DFT results

crystal, functional, remark, adatom hop rate per path along the second-easiest diffusion direction at 25 °C [s⁻¹], adatom hop rate per path along the second-easiest diffusion direction at 100 °C [s⁻¹], adatom hop rate per path along the second-easiest diffusion direction at 250 °C [s⁻¹], adatom hop rate per path along the second-easiest diffusion direction at 400 °C [s⁻¹]
a single Ge adatom on W(100), transition-state theory on PBEsol with r2SCAN+rVV10's prefactor, the same calculation in r2SCAN+rVV10 missed its lab check on barriers, 2e-19, 4e-13, 6.3e-06, 0.061